Computed values

Calculations on rock salt AlN with Mg on 25% of the cation sites and V on 12.5% of the cation sites (stress-free, one quasi-random Al30Mg12V6N48 cell) with r2SCAN (remark: the same calculation in r2SCAN+rVV10 missed its lab check) yield an energy relative to the wurtzite phase of 162.7 meV per formula unit. With PBEsol, we obtain for zinc blende GaN with Zn on 25% of the cation sites and Sn on 25% of the cation sites (stress-free, one quasi-random Ga24Zn12Sn12N48 cell) (remark: not checked against measurements) an energy relative to the wurtzite phase of -0.6 meV per formula unit. With r2SCAN, we obtain for rock salt Al0.75Sc0.25N with C on 2.08% of the anion sites and O on 2.08% of the anion sites (zero stress, one Al$_{36}$Sc$_{12}$CN$_{46}$O special quasirandom structure (SQS)) (remark: the same calculation in r2SCAN+rVV10 missed its lab check) an energy relative to the wurtzite phase of 211.0 meV per formula unit. Calculations on zinc blende AlN co-doped with 25% Mg and 25% Zr on the cation sites (zero stress, one Al$_{24}$Mg$_{12}$Zr$_{12}$N$_{48}$ special quasirandom structure (SQS)) with LDA (remark: not checked against measurements) yield an energy relative to the wurtzite phase of 173.1 meV per formula unit. Calculations on zinc blende GaN with Be on 12.5% of the cation sites and Ti on 12.5% of the cation sites (stress-free, one quasi-random Ga36Be6Ti6N48 cell) with PBEsol (remark: not checked against measurements) yield an energy relative to the wurtzite phase of -3.9 meV per formula unit. With LDA, we obtain for (Be, Sn) co-doped layered hexagonal AlN with 4.17% Be and 4.17% Sn on the cation sites, layers held flat (zero stress, one Al$_{44}$Be$_{2}$Sn$_{2}$N$_{48}$ special quasirandom structure (SQS)) (remark: not checked against measurements) an energy relative to the wurtzite phase of 212.6 meV per formula unit. With PBEsol, we obtain for Si-doped rocksalt ZnO with Si on 2.08% of cation sites and charge-compensating cation vacancies on 2.08% (zero stress, one Zn$_{46}$SiO$_{48}$ special quasirandom structure (SQS)) (remark: the same calculation in r2SCAN+rVV10 missed its lab check) an energy relative to the wurtzite phase of 189.1 meV per formula unit. Calculations on rock salt-type AlN:Li,Si (2.08% Li, 4.17% Si, relative to all cations) (zero stress, one Al$_{45}$Si$_{2}$LiN$_{48}$ special quasirandom structure (SQS)) with PBEsol (remark: the same calculation in r2SCAN+rVV10 missed its lab check) yield an energy relative to the wurtzite phase of 214.2 meV per formula unit.